Computed values

## Mo3N4Ti (space group P-3m1)
PBEsol results
phonon-limited resistivity at 300 K: 25.7 μΩ cm

## Cu2P4Sr (space group I4/mmm)
PBEsol results
phonon-limited resistivity at 300 K: 68.4 μΩ cm

## Pt2ScZn (space group I4/mmm)
PBEsol results
phonon-limited resistivity at 300 K: 7.2 μΩ cm

## IrRh2 (space group I4/mmm)
PBEsol results
phonon-limited resistivity at 300 K: 5.1 μΩ cm